DFT results

Calculations on ordered K<sub>0.5</sub>Na<sub>0.5</sub>SnSb (P3m1, trigonal) (temperature: 300, bands: hse06, carriers: electrons, doping: 19) with AMSET without the carriers' screening of phonons (r2SCAN's bands fitted to HSE06's, with spin-orbit coupling) yield an AMSET-calculated electron mobility μ<sub>e</sub> at 300 K of 244 cm2/V·s, an AMSET electron mobility along the second-best axis at 300 K of 300 cm2/V·s, a Fröhlich scattering fraction for electrons in the impurity-free crystal at 300 K of 93 %, an intrinsic electron–polar-phonon scattering rate at 300 K of 27.0 per ps, an AMSET carrier mobility at an n-type doping level of 10¹⁹ cm⁻³ and T = 300 K of 172 cm2/V·s and an electrical conductivity at an electron concentration of 10¹⁹ cm⁻³ and 300 K (AMSET) of 275 S/cm.
Calculations on GaPON<sub>2</sub> (P2<sub>1</sub>, monoclinic) (temperature: 300, bands: hse06, carriers: electrons, doping: 19) with AMSET (r2SCAN's bands fitted to HSE06's, with spin-orbit coupling) yield an AMSET-calculated electron mobility μ<sub>e</sub> at 300 K of 132 cm2/V·s, an AMSET electron mobility along the second-best axis at 300 K of 132 cm2/V·s, a Fröhlich scattering fraction for electrons in the impurity-free crystal at 300 K of 89 %, an intrinsic electron–polar-phonon scattering rate at 300 K of 26.0 per ps, an AMSET carrier mobility at an n-type doping level of 10¹⁹ cm⁻³ and T = 300 K of 67 cm2/V·s and an electrical conductivity at an electron concentration of 10¹⁹ cm⁻³ and 300 K (AMSET) of 108 S/cm.
Calculations on MgSb2Te4 (R-3m) (temperature: 300, bands: hse06, carriers: electrons, doping: 19) with AMSET without the carriers' screening of phonons (r2SCAN's bands fitted to HSE06's, with spin-orbit coupling) yield an AMSET-calculated electron mobility μ<sub>e</sub> at 300 K of 174 cm2/V·s, an AMSET electron mobility along the second-best axis at 300 K of 206 cm2/V·s, a Fröhlich scattering fraction for electrons in the impurity-free crystal at 300 K of 95 %, an intrinsic electron–polar-phonon scattering rate at 300 K of 41.2 per ps, an AMSET carrier mobility at an n-type doping level of 10¹⁹ cm⁻³ and T = 300 K of 151 cm2/V·s and an electrical conductivity at an electron concentration of 10¹⁹ cm⁻³ and 300 K (AMSET) of 241 S/cm.
Calculations on ordered ZnSn<sub>0.5</sub>Si<sub>0.5</sub>As<sub>2</sub> (I-4, tetragonal) with AMSET without the carriers' screening of phonons (r2SCAN's bands fitted to HSE06's, with spin-orbit coupling) yield an AMSET-calculated electron mobility μ<sub>e</sub> at 300 K of 3895 cm2/V·s, a peak n-type thermoelectric power factor S²σ at 300 K from AMSET of 9.8 μW/(cm K²), an n-type Seebeck coefficient S (10¹⁹ cm⁻³, 300 K, AMSET) of -80 μV K⁻¹, a peak n-type ZT at 300 K with an assumed lattice thermal conductivity of 0.25, an AMSET electron mobility along the second-best axis at 300 K of 4137 cm2/V·s and an intrinsic electron–polar-phonon scattering rate at 300 K of 4.7 per ps.